Computed values

Task: estimate the r2SCAN meta-GGA result for the Σ5 (670)/(9-20)[001] asymmetric tilt grain boundary in fcc Rh.
Answer: minimum Rh-Rh distance 2.39 angstrom